Calculated properties

formula & case & functional & remark & result \\
\hline
monoclinic ZrO$_2$, space group P21/c, doped with indium (6.25% of cation sites) and containing 1.56% compensating oxygen vacancies & on a (111) polar-phase template at +2% epitaxial strain, in its own energetically favored orientation, one Zr$_{30}$In$_2$O$_{63}$ quasirandom configuration & r²SCAN+rVV10 & - & ⟨Z*⟩ of In 3.57 e; ⟨Z*⟩ of Zr 5.29 e; ⟨Z*⟩ of O -2.63 e \\
monoclinic HfO$_2$, space group P21/c, doped with indium (6.25% of cation sites) and containing 1.56% compensating oxygen vacancies & on a (001) polar-phase template at +2% epitaxial strain, in its own energetically favored orientation, one Hf$_{30}$In$_2$O$_{63}$ quasirandom configuration & r²SCAN+rVV10 & - & ⟨Z*⟩ of In 3.51 e; ⟨Z*⟩ of Hf 5.11 e; ⟨Z*⟩ of O -2.54 e \\
(In, Ta) co-doped monoclinic ZrO$_2$ (P21/c) with 3.12% In and 3.12% Ta on the cation sites & stress-free, Zr$_{30}$InTaO$_{64}$ SQS supercell, one configuration & r²SCAN+rVV10 & - & ⟨Z*⟩ of In 3.71 e; ⟨Z*⟩ of Zr 5.30 e; ⟨Z*⟩ of Ta 6.29 e; ⟨Z*⟩ of O -2.64 e \\
tetragonal (P42/nmc) HfO2 with In on 12.5% of the cation sites and compensating vacancies on 3.12% of the O sites & stress-free, one quasi-random Hf28In4O62 cell & r²SCAN+rVV10 & the tetragonal cell is distorted, and is tetragonal only on average; the cell is held, and may deform if free & ⟨Z*⟩ of In 3.59 e; ⟨Z*⟩ of Hf 5.19 e; ⟨Z*⟩ of O -2.58 e \\
monoclinic Hf$_{0.5}$Zr$_{0.5}$O$_2$, space group P21/c, doped with indium (12.5% of cation sites) and containing 3.12% compensating oxygen vacancies & stress-free, Hf$_{14}$Zr$_{14}$In$_4$O$_{62}$ SQS supercell, one configuration & r²SCAN+rVV10 & - & ⟨Z*⟩ of In 3.55 e; ⟨Z*⟩ of Hf 5.07 e; ⟨Z*⟩ of Zr 5.22 e; ⟨Z*⟩ of O -2.55 e \\